First-principles data

[DFT (r2SCAN)] Co₂VSi (Fm3̄m): total magnetic moment per atom = 0.75 μB per atom
[r²SCAN+U] La₂NiAlO₆ (C2/m): max. atomic moment = 1.03 μ_B, Js = 0.10 T
[DFT (r2SCAN)] CuMn₂PN₄ (I4̄2m): cell volume per atom = 10.8 Å3/atom
[DFT (r2SCAN)] MgCu2-type SrAl2 (Fd-3m): formation enthalpy = -0.28 eV atom⁻¹